Simulation summary

[r2SCAN + T-matrix and Boltzmann transport] 3C-SiC, Be-on-Si substitution, charge state -1, 1 unpaired electron, free-carrier scattering neglected, defect concentration 1 × 10²⁰ cm⁻³ (remark: this method missed its lab check on dopants that give free carriers; the defect's scattering is probably a little low; leaves out scattering by the defect's spin or reorientation; may not be converged in the phonon mesh): lattice thermal conductivity at 300 K (free paths limited by boundaries to 20 nm) = 31.4 W/(m K), lattice thermal conductivity at 300 K (free paths limited by boundaries to 100 nm) = 74.0 W/(m K), lattice thermal conductivity at 300 K (free paths limited by boundaries to 1000 nm) = 143 W/(m K)